SrAl2Te2Se2 (Pnc2) / HSE06 (remark: doubtful: it includes the strain energy of another functional's geometry) / energy of mixing from SrAl2Te4 and SrAl2Se4 in the P4/nbm structure 20.19 meV/atom
Sr2Al4Te5Se3 (#1) / HSE06 (remark: doubtful: it includes the strain energy of another functional's geometry) / energy of mixing from SrAl2Te4 and SrAl2Se4 in the P4/nbm structure 17.66 meV/atom